Calculated properties

Task: estimate the transition-state theory with Eckart tunneling on PW6B95-D3(BJ)//ωB97X-D3(BJ) result for the abstraction Al(C₂H₅)₃(g) + O(g) → Al(CH₃CH)(C₂H₅)₂(g) + OH(g) (remark: in ωB97M-V at 300 °C it's limited by collisions, so only an upper bound; overstated, as the saddle lies below the reactants; the pair may be trapped as a complex).
Answer: log10 of the rate constant in cm³ molecule⁻¹ s⁻¹ (100 °C, high-pressure limit) -9.2, log10 of the rate constant in cm³ molecule⁻¹ s⁻¹ (200 °C, high-pressure limit) -9.2, log10 of the rate constant in cm³ molecule⁻¹ s⁻¹ (300 °C, high-pressure limit) -9.1 and log10 of the rate constant in cm³ molecule⁻¹ s⁻¹ (400 °C, high-pressure limit) -9.1

Q: What does transition-state theory with Eckart tunneling on r2SCAN-D4//ωB97X-D3(BJ) give for the gas-phase abstraction Rh(MeCp)(chd) + NH2 → Rh(cyclo[C(CH2)CHCHCHCH])(chd) + NH3 (chd: 1,3-cyclohexadiene) (remark: not checked against measurements)?
A: The log10 of the rate constant in cm³ molecule⁻¹ s⁻¹ (100 °C, high-pressure limit) is -13.9, the log10 of the rate constant in cm³ molecule⁻¹ s⁻¹ (200 °C, high-pressure limit) is -13.9, the log10 of the rate constant in cm³ molecule⁻¹ s⁻¹ (300 °C, high-pressure limit) is -13.8 and the log10 of the rate constant in cm³ molecule⁻¹ s⁻¹ (400 °C, high-pressure limit) is -13.7.

Q: What does transition-state theory with Eckart tunneling on CCSD(T)//ωB97X-D3(BJ) give for the gas-phase proton-transfer reaction Zr(CH₃O)Cl₃ + CH₃OH → Zr(CH₃O)₂Cl₂ + HCl (remark: the same calculation in ωB97M-V missed its lab check on rates; its basis overbinds saddles with such heavy atoms, so the barrier is probably too low)?
A: The log10 of the rate constant in cm³ molecule⁻¹ s⁻¹ (100 °C, high-pressure limit) is -14.9, the log10 of the rate constant in cm³ molecule⁻¹ s⁻¹ (200 °C, high-pressure limit) is -14.7, the log10 of the rate constant in cm³ molecule⁻¹ s⁻¹ (300 °C, high-pressure limit) is -14.6 and the log10 of the rate constant in cm³ molecule⁻¹ s⁻¹ (400 °C, high-pressure limit) is -14.5.

Task: estimate the transition-state theory with Eckart tunneling on ωB97M-V//ωB97X-D3(BJ) result for the gas-phase ligand exchange Ti(CH3)2Cp2 + AlCl3 → Ti(CH3)Cp2Cl + Al(CH3)Cl2 (remark: not checked against measurements; overstated, as the saddle lies below the reactants).
Answer: log10 of the rate constant in cm³ molecule⁻¹ s⁻¹ (100 °C, high-pressure limit) -9.6, log10 of the rate constant in cm³ molecule⁻¹ s⁻¹ (200 °C, high-pressure limit) -10.0, log10 of the rate constant in cm³ molecule⁻¹ s⁻¹ (300 °C, high-pressure limit) -10.9 and log10 of the rate constant in cm³ molecule⁻¹ s⁻¹ (400 °C, high-pressure limit) -11.6